Calculated properties

| Crystal | Space group | Theory | Result |
|---|---|---|---|
| B4 Ho1 Mo1 | Pbam | r2SCAN | electron density of states mass 1.7 m_e; effective density of conduction states at 300 K 5.5e+19 per cm³; distance to the next conduction band 0.03 eV; hole mass 0.46 m_e; hole density of states mass 1.4 m_e; effective density of valence states at 300 K 4.3e+19 per cm³ |
| Br4 Ce1 F2 K2 | C2/m | r2SCAN + spin-orbit coupling | valence spin splitting 0.00 meV; valence spin splitting coefficient α 0.00 eV Å; conduction spin splitting 0.00 meV; conduction spin splitting coefficient α 0.00 eV Å |